rev-vdW-DF2 predicts that the reaction Ru(C2H5)Cp(CO)* → RuCp(CO)* + C2H5* on Ru(10-11) (remark: this method missed its lab check; a bond is so stretched that an adsorbate may be little more than its pieces; the barrier may be far too high, as the path may not begin at the reactant's lowest pose; the path may not begin at the reactant's pose) has an activation energy from the adsorbed reactant of 0.98 eV.